Computed values

At the GGA-PBEsol level, Fe4Co in C2/m (remark: doubtful) shows a DOS within ~0.2 eV of E_F of 0.789 states/eV per atom. According to LDA, a neutral As vacancy (site 3 of 4) in Al5PAs4 in Cm (30-atom cell) (remark: doubtful: the moment doesn't fit the electron count, so bands are partly filled on this k-mesh) has a net spin magnetization integrated over the cell of 0.628 μB and a maximum spin magnetic moment on a single atom of 0.121 μB. According to GGA-PBEsol, a two-dimensional crystal of ordered TiSe0.5S1.5 has a valence band maximum below the vacuum level of 6.36 eV. According to PW91, the CrB-type ZrNi (001) surface (10.2 Å film) has a DOS within ~0.2 eV of E_F of 0.862 states/eV per atom. At the GGA-PBE level, the (110) surface of RuNiAgAl2 in I4mm (4.2 Å film) shows a DOS within ~0.2 eV of E_F of 0.827 states/eV per atom. According to GGA-PBE, W3MoSe7Te in P3m1 has a calculated largest E_g near the Fermi energy of 0.756 eV and a calculated E_LUMO − E_HOMO of 0.756 eV. At the MACE-MPA-0 (machine-learned potential) level, TiFeO3 in R32 shows a Voigt–Reuss–Hill shear modulus of 29.03 GPa, a modulus of elasticity (Hill average) of 82.25 GPa, a second-order elastic constant C11 of 207.8 GPa, a second-order elastic constant C12 of 146.2 GPa, a second-order elastic constant C13 of 134.5 GPa and a second-order elastic constant C33 of 238.2 GPa. According to GGA-PBE, AlTaO4 in C2/m (remark: doubtful: it includes the strain energy of another functional's geometry) has an E_f of -2.98 eV/atom. At the MACE-MPA-0+D3(BJ) (machine-learned potential) level, a neutral Cl-site vacancy (V_Cl) (6-fold site) in Li6ZnCl8 in Fm-3m (30-atom cell, from the pure elements) shows a formation energy E_f of 3.57 eV. At the GGA-PBEsol level, Cd2Mg3ZnO6 in P1 shows an average volume per atom of 13.2 Å³/atom. According to LDA, the In4NAs3 (11-20) surface in R3m (8.1 Å film) has an average nearest-neighbor distance ⟨d_NN⟩ of 2.406 angstrom, a slab thickness between the outermost nuclei of 7.048 angstrom and a shortest interatomic distance d_min of 2.065 angstrom. According to LDA, a two-dimensional crystal of InGaSeTe in R3m (2 layers) (remark: doubtful) has a valence band maximum below the vacuum level of 4.95 eV. According to MACE-MPA-0 (machine-learned potential), the GaAlNAs (11-20) surface in R3m (3.6 Å film) has a surface formation energy of 0.33 J m⁻². At the AM05 level, the Cu (110) surface in Fm-3m (3.8 Å film) shows a calculated band-gap energy of 0.00 eV. Measurements on bulk Cu (Fm-3m) find a band gap of 0 eV (a metal, no gap). At the GGA-PBE level, B4P3N in P-43m shows a calculated band-gap energy of 0.60 eV. At the PBE+D3(BJ) level, substitutional As on the Se site (As_Se) (site 1 of 6) in HfZrSnSe6 in P3m1 (1 in 24) shows a unit cell dimension a of 3.754 angstrom, a lattice parameter c of 18.19 angstrom, an avg. dopant–NN distance (3 neighbors) of 2.721 angstrom and a lattice volume change on a per-atom basis of -0.424 %.